Calculated properties

| Compound | Space group | Functional | Result |
|---|---|---|---|
| C8H8I4 | #14 | rVV10 | mean electron mass 1.78 electron masses |
| Zr2Ru3Ni | #166 | DFT-HSE06 | density of states within about 0.2 eV of the Fermi level 0.685 states/eV per atom |